First-principles data

crystal & case & method & remark & lowest principal static permittivity & middle principal static permittivity & highest principal static permittivity \\
\hline
Ba-substituted perovskite SrTiO3 (1 Ba on Sr sites per 4 formula units) & (110) film clamped to the lattice of SrRuO3, space group Pm, pseudocubic axes a ≤ b, single domain at 0 K and fixed strain & r2SCAN+rVV10 with PBEsol's Born charges and ε∞ & this method missed its lab check; functionals disagree over twofold along one direction; functionals give different space groups; for one orientation of the dopants; the cell is polar, so this may be a frozen ferroelectric's response; omits the quantum motion that keeps real SrTiO3 non-polar & 111 & 180 & 620 \\